Calculated properties

- SrPbGe2O6 (Fm-3m): MACE-MPA-0 (machine-learned potential) shear modulus (Hill average) 101.0 GPa, Young's modulus (Hill average) 252.5 GPa, elastic constant C11 252.5 GPa, elastic constant C12 126.6 GPa, elastic constant C44 138.6 GPa, Poisson's ratio (Hill average) 0.250